DFT results

- In-Zn-O in the amorphous phase (In:Zn at. ratio 2:1), O atom (neighbours In at 2.07 Å (which has 6 O), In at 2.09 Å (5 O), In at 2.11 Å (6 O)), defect-free, melt-quenched sample 2, broadened by 1 eV, energy scale aligned to the experimental peak of ZnO: r2SCAN with a full core hole (remark: such values missed their lab check; a learned potential made the glass) onset energy of the oxygen K-edge NEXAFS spectrum at the 0.25 Mb level 531.15 eV, E_centroid (O K-edge XAS, 528–548 eV) 538.39 eV, O K-edge NEXAFS peak position (1st of 3) 533.0 eV, absorption peak position E_peak at the O K edge (peak 2 of 3) 536.1 eV, E_peak (O K-edge absorption, peak 3 of 3) 539.2 eV
- Ga-Zn-O in the amorphous phase (Ga:Zn at. ratio 5:1), O atom (neighbours Ga at 1.80 Å (which has 4 O), Ga at 1.82 Å (5 O), Zn at 2.09 Å (5 O); 3.04 Å from the defect) at an O vacancy (charge +2; the missing O was bonded to 3 Ga; nearest metals Ga at 2.6 Å, Ga at 2.7 Å, Ga at 2.8 Å, Ga at 3.0 Å and Ga at 3.4 Å), broadening of 1 eV, energy axis shifted so the ZnO peak matches experiment: r2SCAN with half a core hole (remark: such values missed their lab check; a learned potential made the glass) onset energy of the oxygen K-edge NEXAFS spectrum at the 0.25 Mb level 532.54 eV, E_centroid (O K-edge XAS, 528–548 eV) 539.44 eV, O K-edge NEXAFS peak position (1st of 2) 536.3 eV, absorption peak position E_peak at the O K edge (peak 2 of 2) 540.5 eV
- amorphous In-Zn oxide (In:Zn = 1:3), mean spectrum of 8 random O atoms, defect-free, quenched sample 7, 1 eV broadening, energy scale calibrated to ZnO's measured peak: r2SCAN with half a core hole (remark: such values missed their lab check; a learned potential made the glass) onset energy of the oxygen K-edge NEXAFS spectrum at the 0.25 Mb level 531.56 eV, E_centroid (O K-edge XAS, 528–548 eV) 538.67 eV, energy of the absorption maximum in the single-peaked O K-edge spectrum 536.9 eV
- In-Zn-O in the amorphous phase (In:Zn at. ratio 1:5), O atom (neighbours Zn at 1.96 Å (which has 4 O), Zn at 2.00 Å (4 O), Zn at 2.12 Å (4 O), In at 2.24 Å (6 O)), defect-free, melt-quenched sample 6, broadened by 1 eV, energy scale aligned to the experimental peak of ZnO: LAK with a full core hole on r2SCAN geometries (remark: such values missed their lab check; a learned potential made the glass) onset energy of the oxygen K-edge NEXAFS spectrum at the 0.25 Mb level 531.35 eV, E_centroid (O K-edge XAS, 528–548 eV) 538.34 eV, O K-edge NEXAFS peak position (1st of 2) 533.2 eV, absorption peak position E_peak at the O K edge (peak 2 of 2) 539.0 eV
- In-Ga-O in the amorphous phase (In:Ga at. ratio 2:1), O atom (neighbours In at 2.11 Å (which has 6 O), In at 2.13 Å (5 O), In at 2.23 Å (5 O), In at 2.25 Å (6 O)), defect-free, melt-quenched sample 5, broadened by 1 eV, energy scale aligned to the experimental peak of ZnO: LAK with a full core hole on r2SCAN geometries (remark: such values missed their lab check; a learned potential made the glass) onset energy of the oxygen K-edge NEXAFS spectrum at the 0.25 Mb level 531.64 eV, E_centroid (O K-edge XAS, 528–548 eV) 538.51 eV, O K-edge NEXAFS peak position (1st of 2) 533.2 eV, absorption peak position E_peak at the O K edge (peak 2 of 2) 539.7 eV
- In-Ga-O in the amorphous phase (In:Ga at. ratio 1:2), O atom (neighbours Ga at 1.86 Å (which has 5 O), In at 2.09 Å (5 O), In at 2.10 Å (5 O)), defect-free, melt-quenched sample 3, broadened by 1 eV, energy scale aligned to the experimental peak of ZnO: r2SCAN with half a core hole (remark: such values missed their lab check; a learned potential made the glass) onset energy of the oxygen K-edge NEXAFS spectrum at the 0.25 Mb level 531.69 eV, E_centroid (O K-edge XAS, 528–548 eV) 538.93 eV, O K-edge NEXAFS peak position (1st of 4) 533.2 eV, absorption peak position E_peak at the O K edge (peak 2 of 4) 535.3 eV, E_peak (O K-edge absorption, peak 3 of 4) 538.0 eV, position of the 4th of 4 absorption peaks at the O K edge 546.1 eV
- amorphous In-Ga-Zn oxide (In:Ga:Zn = 2:3:1), O atom (neighbours Ga at 1.96 Å (which has 5 O), Zn at 2.06 Å (5 O), In at 2.11 Å (5 O), In at 2.32 Å (5 O); 2.42 Å from the defect) at an O vacancy (charge +2; the missing O was bonded to 2 In, 1 Ga and 1 Zn; nearest metals In at 2.1 Å, Ga at 2.2 Å, In at 2.3 Å, Zn at 2.6 Å and In at 3.2 Å), 1 eV broadening, energy scale calibrated to ZnO's measured peak: r2SCAN with a full core hole (remark: such values missed their lab check; a learned potential made the glass) onset energy of the oxygen K-edge NEXAFS spectrum at the 0.25 Mb level 531.90 eV, E_centroid (O K-edge XAS, 528–548 eV) 538.37 eV, O K-edge NEXAFS peak position (1st of 2) 535.0 eV, absorption peak position E_peak at the O K edge (peak 2 of 2) 537.5 eV
- amorphous In-Ga oxide (In:Ga = 1:5), O atom (neighbours Ga at 1.89 Å (which has 4 O), Ga at 1.95 Å (5 O), In at 2.31 Å (6 O), In at 2.57 Å (6 O)), defect-free, quenched sample 7, 1 eV broadening, energy scale calibrated to ZnO's measured peak: r2SCAN with half a core hole (remark: such values missed their lab check; a learned potential made the glass) onset energy of the oxygen K-edge NEXAFS spectrum at the 0.25 Mb level 532.23 eV, E_centroid (O K-edge XAS, 528–548 eV) 538.86 eV, O K-edge NEXAFS peak position (1st of 3) 533.8 eV, absorption peak position E_peak at the O K edge (peak 2 of 3) 540.4 eV, E_peak (O K-edge absorption, peak 3 of 3) 544.7 eV
- glassy InGaZnO4, O atom (neighbours Ga at 1.85 Å (which has 4 O), Zn at 1.99 Å (4 O), Zn at 2.00 Å (4 O), In at 2.44 Å (5 O); 1.94 Å from the defect) at an O vacancy (charge +2; the missing O was bonded to 1 In and 2 Zn; nearest metals Zn at 2.0 Å, In at 2.2 Å, Zn at 2.4 Å, Ga at 2.7 Å and Ga at 2.7 Å), broadening of 1 eV, energy axis shifted so the ZnO peak matches experiment: r2SCAN with half a core hole (remark: such values missed their lab check; a learned potential made the glass) onset energy of the oxygen K-edge NEXAFS spectrum at the 0.25 Mb level 532.07 eV, E_centroid (O K-edge XAS, 528–548 eV) 538.68 eV, O K-edge NEXAFS peak position (1st of 3) 534.7 eV, absorption peak position E_peak at the O K edge (peak 2 of 3) 536.3 eV, E_peak (O K-edge absorption, peak 3 of 3) 540.8 eV
- In-Zn-O in the amorphous phase (In:Zn at. ratio 1:2), O atom (neighbours Zn at 1.99 Å (which has 4 O), In at 2.14 Å (6 O), In at 2.17 Å (6 O), In at 2.17 Å (5 O)), defect-free, melt-quenched sample 1, broadened by 1 eV, energy scale aligned to the experimental peak of ZnO: r2SCAN with half a core hole (remark: such values missed their lab check; a learned potential made the glass) onset energy of the oxygen K-edge NEXAFS spectrum at the 0.25 Mb level 531.66 eV, E_centroid (O K-edge XAS, 528–548 eV) 538.65 eV, O K-edge NEXAFS peak position (1st of 2) 534.2 eV, absorption peak position E_peak at the O K edge (peak 2 of 2) 539.6 eV
- amorphous Ga-Zn oxide (Ga:Zn = 1:2), O atom (neighbours Zn at 1.93 Å (which has 4 O), Zn at 1.95 Å (4 O), Zn at 2.00 Å (4 O), Zn at 2.13 Å (4 O)), defect-free, quenched sample 1, 1 eV broadening, energy scale calibrated to ZnO's measured peak: r2SCAN with a full core hole (remark: such values missed their lab check; a learned potential made the glass) onset energy of the oxygen K-edge NEXAFS spectrum at the 0.25 Mb level 532.09 eV, E_centroid (O K-edge XAS, 528–548 eV) 538.37 eV, O K-edge NEXAFS peak position (1st of 3) 533.9 eV, absorption peak position E_peak at the O K edge (peak 2 of 3) 537.1 eV, E_peak (O K-edge absorption, peak 3 of 3) 542.4 eV
- amorphous In-Ga-Zn oxide (In:Ga:Zn = 5:1:3), O atom (neighbours Zn at 1.92 Å (which has 4 O), Zn at 2.06 Å (4 O), In at 2.13 Å (5 O), In at 2.37 Å (6 O); 2.03 Å from the defect) at an O vacancy (charge +2; the missing O was bonded to 1 In and 3 Zn; nearest metals Zn at 2.2 Å, In at 2.2 Å, Zn at 2.3 Å, Zn at 2.3 Å and In at 2.8 Å), 1 eV broadening, energy scale calibrated to ZnO's measured peak: LAK with a full core hole on r2SCAN geometries (remark: such values missed their lab check; a learned potential made the glass) onset energy of the oxygen K-edge NEXAFS spectrum at the 0.25 Mb level 531.58 eV, E_centroid (O K-edge XAS, 528–548 eV) 538.13 eV, O K-edge NEXAFS peak position (1st of 4) 533.6 eV, absorption peak position E_peak at the O K edge (peak 2 of 4) 536.6 eV, E_peak (O K-edge absorption, peak 3 of 4) 540.5 eV, position of the 4th of 4 absorption peaks at the O K edge 543.3 eV
- In-Ga-O in the amorphous phase (In:Ga at. ratio 3:1), O atom (of a hydroxyl; neighbours In at 2.18 Å (which has 6 O), In at 2.20 Å (6 O), In at 2.24 Å (6 O); H at 1.022 Å; 1.02 Å from the defect) at interstitial H (charge +1; as a hydroxyl; nearest metals In at 2.4 Å, In at 2.4 Å, In at 2.8 Å, In at 2.9 Å and In at 2.9 Å), broadening of 1 eV, energy axis shifted so the ZnO peak matches experiment: r2SCAN with a full core hole (remark: such values missed their lab check; a learned potential made the glass) onset energy of the oxygen K-edge NEXAFS spectrum at the 0.25 Mb level 532.96 eV, E_centroid (O K-edge XAS, 528–548 eV) 539.81 eV, O K-edge NEXAFS peak position (1st of 2) 534.5 eV, absorption peak position E_peak at the O K edge (peak 2 of 2) 540.3 eV
- amorphous In-Zn oxide (In:Zn = 5:1), O atom (of a hydroxyl; neighbours In at 2.18 Å (which has 6 O), In at 2.29 Å (6 O), In at 2.56 Å (6 O); H at 0.975 Å; 0.97 Å from the defect) at interstitial H (charge +1; as a hydroxyl; nearest metals Zn at 2.5 Å, In at 2.6 Å, In at 2.7 Å, In at 2.9 Å and In at 3.1 Å), 1 eV broadening, energy scale calibrated to ZnO's measured peak: LAK with a full core hole on r2SCAN geometries (remark: such values missed their lab check; a learned potential made the glass) onset energy of the oxygen K-edge NEXAFS spectrum at the 0.25 Mb level 533.46 eV, E_centroid (O K-edge XAS, 528–548 eV) 539.32 eV, O K-edge NEXAFS peak position (1st of 3) 535.0 eV, absorption peak position E_peak at the O K edge (peak 2 of 3) 538.0 eV, E_peak (O K-edge absorption, peak 3 of 3) 544.8 eV
- a-In–Ga–Zn–O with cation ratio In:Ga:Zn = 1:4:1, O atom (of a hydroxyl; neighbours Ga at 1.83 Å (which has 4 O), Zn at 2.01 Å (5 O); H at 1.008 Å; 1.01 Å from the defect) at interstitial H (charge +1; as a hydroxyl; nearest metals Ga at 2.3 Å, Ga at 2.4 Å, Zn at 2.5 Å, Zn at 2.6 Å and Ga at 3.1 Å), broadening of 1 eV, energy axis shifted so the ZnO peak matches experiment: r2SCAN with half a core hole (remark: such values missed their lab check; a learned potential made the glass) onset energy of the oxygen K-edge NEXAFS spectrum at the 0.25 Mb level 534.27 eV, E_centroid (O K-edge XAS, 528–548 eV) 540.59 eV, O K-edge NEXAFS peak position (1st of 3) 537.3 eV, absorption peak position E_peak at the O K edge (peak 2 of 3) 541.8 eV, E_peak (O K-edge absorption, peak 3 of 3) 545.1 eV
- a-In–Ga–Zn–O with cation ratio In:Ga:Zn = 4:1:1, O atom (neighbours In at 2.03 Å (which has 5 O), In at 2.12 Å (5 O), In at 2.17 Å (5 O); 2.7 Å from the defect) at an O vacancy (charge 0; the missing O was bonded to 3 In; nearest metals In at 1.7 Å, In at 2.1 Å, In at 2.5 Å, In at 3.1 Å and In at 3.1 Å), broadening of 1 eV, energy axis shifted so the ZnO peak matches experiment: r2SCAN with a full core hole (remark: such values missed their lab check; a learned potential made the glass; it may ionize in a larger cell) onset energy of the oxygen K-edge NEXAFS spectrum at the 0.25 Mb level 530.91 eV, E_centroid (O K-edge XAS, 528–548 eV) 538.35 eV, O K-edge NEXAFS peak position (1st of 4) 532.6 eV, absorption peak position E_peak at the O K edge (peak 2 of 4) 536.0 eV, E_peak (O K-edge absorption, peak 3 of 4) 538.0 eV, position of the 4th of 4 absorption peaks at the O K edge 545.6 eV